First-principles data

At the DD-RSH-CAM level, B-site Li in cubic BN shows a d_min(Li–N), q = +1 of 1.77 Å, an off-center distance of the Li dopant, charge state +1 of 0.10 Å, a d_min(Li–N), q = 0 of 1.72 Å, an off-center distance of the Li dopant, charge state 0 of 0.00 Å, a d_min(Li–N), q = -1 of 1.71 Å and an off-center distance of the Li dopant, charge state -1 of 0.05 Å.